Calculated properties

When Zr4Co3NiSi4 (space group Pm) (+1.5% shear strain between [010] and [001]) is calculated with vdW-DF-cx, the D(E) averaged from about 0.4 eV below to about 0.4 eV above E_F is 0.698 states/eV per atom.

We ran PBEsol on Al1 Mn1 Nb1 (space group P63/mmc) (ISPIN = 1) and found that its D(E) averaged from about 0.4 eV below to about 0.4 eV above E_F is 1.429 states/eV per atom and its energy difference ΔE with respect to the ferromagnetically initialised state is 311.1 meV per Mn atom.

When Se5 Sn2 Te1 V1 (space group P3m1) is calculated with PET-OMat-S (machine-learned potential) (remark: doubtful: it includes the strain energy of another functional's geometry), the heat of formation is -0.33 eV/atom.

When Ge2Si5C (space group P3m1) (at 12 GPa) is calculated with LDA, the D(E) averaged from about 0.2 eV below to about 0.2 eV above E_F is 0.132 states/eV per atom.

When Cd1 Cl2 O2 Sn2 (space group C2/m) is calculated with r2SCAN+rVV10, the average volume per atom is 21.1 Å3/atom.

We ran BLYP on Ag2 Mg2 P4 Sr3 (space group P-3m1) and found that its conduction-band effective mass is 0.41 m0.

When Al2 Cu2 Se6 Zn1 (space group P1) is calculated with PET-OMat-S (machine-learned potential) (remark: without LO-TO splitting), the top zone-centre optical mode is 347 cm^-1.

When Ag1 Bi1 Cs1 Rb1 (space group Amm2) is calculated with optB88-vdW, the heat of formation is -0.46 eV/atom.

When mixed-valence perovskite CsAuBr3 is calculated with MACE-MPA-0+D3(BJ) (machine-learned potential), the average volume per atom is 34.8 Å3/atom.

When Cu1 In3 Rh2 Y3 (space group P-62m) is calculated with PET-OMAD-S (machine-learned potential), the average volume per atom is 20.3 Å3/atom.

We ran HSE06 on Al1 N1 Zr3 (space group Cmcm) (+1% axial strain in the [010] direction) and found that its average volume per atom is 17.4 Å3/atom.

When Mg1 Ni7 (space group Fm-3m) ((001)-plane biaxial strain: -0.5%) is calculated with PBEsol, the average volume per atom is 10.9 Å3/atom.